Computed values

RPBE on rescaled r²SCAN geometries predicts that a freestanding 3.04 nm (100) film of cubic Cu (copper) (Fm-3m) (17 ML, T = 300 K, I ∥ [001]) (remark: not checked against measurements) has a ballistic electrical conductance per unit transverse length of 40.8 G₀/nm, a ballistic conductance per unit cross-sectional area of 1.01 ×10¹⁵ S/m², an area-normalized ballistic conductance relative to bulk of 0.963 and a conductivity normalised by its bulk value at the same constant τ of 0.927. r²SCAN+rVV10 predicts that substitutional defect (NH2)_S in an unsupported 2H-MoS2 monolayer (remark: not checked against measurements) has a formation energy when neutral (from N2 gas, H2 gas and α-S) of 1.27 eV. DFT-PBEsol gives layered hexagonal (held flat) GaN with Mg on 12.5% of the cation sites and Ti on 12.5% of the cation sites (stress-free, one quasi-random Ga36Mg6Ti6N48 cell) (remark: not checked against measurements) a cell parameter a of 3.363 Å and a unit-cell edge c of 4.574 Å. PBEsol ΔSCF on r²SCAN+rVV10 geometries predicts that a surface Hf atom (bonded to 6 O, and to O of the adsorbate; 1.8 Å below the adsorbate-free surface's top heavy atom; one of 2 alike) beside the adsorbed product of the step O-H* + SiPh(OMe)3 → O-SiPh(OMe)2* + MeOH on hydroxylated m-HfO2(-111) with terminal and bridging OH coverages of 2.3 and 2.3 nm⁻² (surface coverage 0.76 nm⁻²) (remark: its lab check passed, but had no case like this; the product may have lower forms; less sure for a transition metal in a compound) has a XPS chemical shift of Hf 4f7/2 from the substrate component of 0.04 eV. DFT-HSE06 predicts that a P interstitial defect in bixbyite scandium sesquioxide (chemical potentials referenced to the elemental phases) (remark: a lower state may be missing; the guest may have taken a host atom's site; not checked against measurements) has a formation energy at the VBM for charge state -3 of 18.86 eV. r²SCAN+rVV10 gives wz-GaN:Mg,Hf with 16.7% Mg and 16.7% Hf as percentages of all cation sites (zero stress, single Ga32Mg8Hf8N48 SQS, lowest-energy unconstrained switching path found, 48 f.u. reversed) a transition-state cell volume normalized per cation site of 24.70 Å3, a c/a ratio in the transition-state geometry of 1.596 and a theoretical band gap Eg (at the transition state) of 2.09 eV. DFT-PBEsol predicts that polar orthorhombic (Pca2_1) ZrO2, Gd on 6.25% of cation sites, Sc on 6.25% of cation sites, compensating O vacancies on 3.12% of O sites (stress-free, one SQS (Zr28Gd2Sc2O62), homogeneous switching, polar layers become spacers and spacers become polar) (remark: not checked against measurements; a more distorted form of the stress-free polar phase is lower) has a transition-state energy for polarization switching, relative to the initial polar state of 19.8 meV per formula unit, a ΔE(reversed − initial), same dopant site occupancy of 16.3 meV per formula unit and a Ps = ΔP/2 along the c axis of 41.8 μC/cm2. r²SCAN ΔSCF on r²SCAN+rVV10 geometries gives a surface Co atom (bonded to 9 Co, and to F and Cl of the adsorbate; 0.2 Å above the adsorbate-free surface's top heavy atom) beside reacted ClF3 (split into Cl (on Co) and 3 × F (on Co)) on bare Co(0001) (coverage 1.19 per nm²) (remark: its lab check passed, but had no case like this; other products may be lower; about the mean of a spin-split line) a XPS chemical shift of Co 2p3/2 from the substrate component of -0.13 eV, an initial-state contribution to the Co 2p3/2 core-level shift relative to the substrate peak of -0.23 eV and a final-state term of ΔEB(Co 2p3/2) relative to the substrate peak of 0.10 eV. transition-state theory on RPBE//r²SCAN+rVV10 predicts that the reaction SnCl2(g) + H* → SnHCl2* (insertion in a surface bond) at a surface Ge atom next to Ge on hydrogen-terminated Si(001)-2×1 surface (simulation cell of area 2.36 nm²) (remark: not checked against measurements) has a log10 reaction rate (s⁻¹ per free site, from the gas, 1 Torr, 400 °C) of -10.5, a log10 reaction rate (s⁻¹ per free site, from the gas, 1 Torr, 600 °C) of -7.7, a log10 reaction rate (s⁻¹ per free site, from the gas, 1 Torr, 800 °C) of -5.9 and a log10 reaction rate (s⁻¹ per free site, from the gas, 1 Torr, 1000 °C) of -4.6. r²SCAN+rVV10 predicts that the clean (110) surface of InP following HBr adsorption to a coverage of 2.0 molecules/nm² (cell area 1.47 nm²) (remark: from a provisional projection) has an average In-P back-bond ICOHP before surface modification (bonds that stay intact, surface In that receives 1 added Br) of -4.89 eV and a post-modification mean ICOHP of surviving back bonds to P at surface In bonded to 1 added Br of -4.35 eV. RPBE//rev-vdW-DF2 predicts that the reaction 1/2 [RhCl(CO)2]2(g) + 1/6 (CH3)2NNH2(g) → Rh(s) + 1/3 HCN(g) + 2 CO(g) + HCl(g) (remark: this method missed its lab check, putting depositions too far uphill) has an electronic reaction energy ΔEr of 2.08 eV, a reaction free energy at 200 °C with each gas at 1 bar of 0.05 eV, a reaction free energy at 300 °C with each gas at 1 bar of -0.33 eV and a reaction free energy at 400 °C with each gas at 1 bar of -0.69 eV. r²SCAN+rVV10 predicts that the reaction SiH3CH3(g) → SiH2CH3* + H* (dissociative adsorption) at two neighbouring atoms of a step's edge (bare Si and bare Si) on otherwise hydrogen-terminated 4H-SiC(000-1) surface with steps one bilayer high (surface supercell of 2.62 nm²) (remark: this method missed its lab check on barriers; a barrierless path may exist; a spin crossing wasn't calculated; its electronic state is in doubt) has an Ea (relative to the adsorbed state) of 0.08 eV, a barrier for the reverse reaction of 2.72 eV and an energetic span δE, max(Ej − Ei) with state j after state i of 0.08 eV.